Calculated properties

r2SCAN predicts that the Ca_Ga-Ga_i complex in wurtzite GaN (P6_3mc) (charge state +2) (remark: such values missed their lab check, which had only other elements) has an initial-state Ga 2p binding-energy shift from the perfect crystal (one atom 1.1 Å from the defect's centre) of 1.88 eV, an initial-state Ga 2p binding-energy shift from the perfect crystal (mean over 2 atoms 3.0 Å from the defect's centre) of 1.50 eV, an initial-state Ga 2p binding-energy shift from the perfect crystal (one atom 3.2 Å from the defect's centre) of 1.02 eV, an initial-state Ga 2p binding-energy shift from the perfect crystal (mean over 2 atoms 3.3 Å from the defect's centre) of 0.88 eV and an initial-state Ga 2p binding-energy shift from the perfect crystal (one atom 3.7 Å from the defect's centre) of 1.02 eV.